Computed values

MgMnS2 (R3m) | r²SCAN and HSE06 | largest shear thickness coupling k2 3.2 % | largest clamped film e31f 0.26 C/m² | largest harvesting figure 1.1 GPa
monoclinic CuZnGaSe₃ (copper zinc gallium selenide) (Cm, #8) | DFT (r2SCAN) | largest shear thickness coupling k2 0.1 % | largest clamped film e31f 0.08 C/m² | largest harvesting figure 0.1 GPa
Li2ZnSiO4 (Pmn21) | DFT (r2SCAN) | largest shear thickness coupling k2 8.3 % | largest clamped film e31f 0.75 C/m² | largest harvesting figure 8.8 GPa
orthorhombic HgAg₂SiS₄ (Pmn2₁, #31) | DFT (r2SCAN) | largest shear thickness coupling k2 8.0 % | largest clamped film e31f 0.66 C/m² | largest harvesting figure 3.7 GPa
orthorhombic Te₂SeO₇ (Pmn2₁, #31) | r²SCAN+rVV10 and r²SCAN | largest shear thickness coupling k2 2.8 % | largest clamped film e31f 0.41 C/m² | largest harvesting figure 1.3 GPa
tetragonal LSAO (SrLaAlO₄) (I4mm, #107) | DFT (r2SCAN) | largest shear thickness coupling k2 4.2 % | largest clamped film e31f 0.90 C/m² | largest harvesting figure 4.6 GPa
FeV3O8 (Cm) | r²SCAN+U and HSE06 | largest shear thickness coupling k2 1.0 % | largest clamped film e31f 0.60 C/m² | largest harvesting figure 1.4 GPa
cubic La₃Cu₃Sb₄ (lanthanum copper antimonide) (I4̄3d, #220) | DFT (r2SCAN) | largest shear thickness coupling k2 1.4 % | largest clamped film e31f 0.44 C/m² | largest harvesting figure 0.8 GPa
La3FeO6 (Cmc21) | r²SCAN+U and HSE06 | largest shear thickness coupling k2 0.5 % | largest clamped film e31f 0.33 C/m² | largest harvesting figure 0.7 GPa
BiSnBS4 (P21) | r²SCAN+rVV10 and r²SCAN | largest shear thickness coupling k2 1.9 % | largest clamped film e31f 0.67 C/m² | largest harvesting figure 0.97 GPa
hexagonal calcium zinc oxysulfide (CaZnOS) (P6₃mc, #186) | DFT (r2SCAN) | largest shear thickness coupling k2 8.2 % | largest clamped film e31f 0.86 C/m² | largest harvesting figure 8.0 GPa
orthorhombic CuNaPO₄ (P2₁2₁2₁, #19) | r²SCAN and HSE06 | largest shear thickness coupling k2 0.4 % | largest clamped film e31f 0.14 C/m² | largest harvesting figure 0.28 GPa
tetragonal chalcocite (cuprous sulfide) | DFT (r2SCAN) | largest shear thickness coupling k2 0.0 % | largest clamped film e31f 0.07 C/m² | largest harvesting figure 0.04 GPa
rhombohedral MgSc₂HfS₆ (magnesium scandium hafnium sulfide) (R3, #146) | DFT (r2SCAN) | largest shear thickness coupling k2 0.5 % | largest clamped film e31f 0.28 C/m² | largest harvesting figure 0.43 GPa
zinc-blende boron monophosphide (F4̄3m, #216) | DFT (r2SCAN) | largest shear thickness coupling k2 0.1 % | largest clamped film e31f 0.13 C/m² | largest harvesting figure 0.2 GPa
cubic RhAsS (P2₁3, #198) | DFT (r2SCAN) | largest shear thickness coupling k2 0.1 % | largest clamped film e31f 0.16 C/m² | largest harvesting figure 0.15 GPa